Calculated properties

DFT (PBEsol) run on (10-10) rhombohedral SrIrRh₂Ga₄ surface (R-3m), film thickness 6.1 Å finished: E_surf = 1.57 J m⁻²
mBEEF run on (110) cubic TiNb₂Mo surface (F-43m), film thickness 4.5 Å (remark: doubtful: it includes the strain energy of another functional's geometry) finished: E_surf = 2.15 J m⁻²